Calculated properties

| Formula | Symmetry | Theory | Remark | Formation energy [eV per atom] |
|---|---|---|---|---|
| rhombohedral In5GaAlSb7 | R3m | vdW-DF-cx | doubtful: it includes the strain energy of another functional's geometry | 0.00 |
| Cu4Al4Se7S | Imm2 | r2SCAN meta-GGA | - | -0.77 |
| tetragonal Mg4Ta2Ni3Pd3 | P4/mmm | PET-OMat-S (machine-learned potential) | - | -0.35 |
| WPtS2Se2 | Pm | OFR2 | doubtful: it includes the strain energy of another functional's geometry | -0.31 |